DFT results

GFN1-xTB (tight binding) run on CuAu-I GaAlAs2, at 1 GPa finished: volume = 22 Å³ per atom